DFT results

## Cu2 Mg1 Y1(110) surface in Fm-3m, d_slab = 9.3 Å
r2SCAN meta-GGA results
electron work function: 3.09 eV

## Mn5 Nb1 V4(110) surface in P4/mmm, d_slab = 4.1 Å
r2SCAN meta-GGA results
remark: doubtful
electron work function: 4.54 eV

## Ag3 Te1(11-20) surface in P6₃/mmc, d_slab = 9.2 Å
DFT (PBEsol) results
electron work function: 4.56 eV

## TiIrZn2 in F-43m, (110) surface, 6.5 Å film
DFT (PBEsol) results
remark: doubtful: the cell's symmetry or starting geometry may have kept it from a lower structure
electron work function: 4.55 eV

## ZrTi3N4 in I4/mmm, (100) surface, 8.6 Å film
DFT-LDA results
electron work function: 2.97 eV

## La1 Ni4 Sn2 Y1(11-20) surface in P-6m2, d_slab = 10.9 Å
vdW-DF results
electron work function: 3.48 eV

## Nb2Cu, (001) film, about 9 Å thick, with V for the outermost Nb
DFT (PBEsol) results
electron work function: 3.69 eV

## Cu3GeO4 in Pmn21, (010) surface, 10.9 Å film
r2SCAN meta-GGA results
electron work function: 5.02 eV

## Ag2 Al1(001) surface in C2/c, d_slab = 4.6 Å
r2SCAN meta-GGA results
electron work function: 4.56 eV

## Mg3Pd2Ag3 in P-62m, (10-10) surface, 6.3 Å film
HSE06 hybrid DFT results
remark: doubtful
electron work function: 4.00 eV

## C1 Ge2 Si2(100) surface in Imm2, d_slab = 5.4 Å
AM05 results
remark: doubtful: the cells may differ in a second way, such as a distortion that only some of them made, so their differences needn't come from the stated change
electron work function: 4.53 eV

## N1 Zr4, (110)-oriented film, ca. 11 Å thick, outermost zirconium exchanged for titanium
HSE06 hybrid DFT results
remark: doubtful
electron work function: 3.16 eV

## Co1 Hf1 Si3(010) surface in Cmmm, d_slab = 10.2 Å
BEEF-vdW results
electron work function: 5.30 eV

## BaAu in Pnma, (100) surface, 8.3 Å film
optB88-vdW results
electron work function: 2.24 eV

## Ag4Al3, (100) film, about 11 Å thick ({211} on the underlying cubic axes)
HSE12s results
electron work function: 4.42 eV

## Ga2 Pd2 Pt1 Rh1, (110)-oriented film, film thickness ~7 Å, plane indexed on the ordered lattice
r2SCAN meta-GGA results
electron work function: 4.74 eV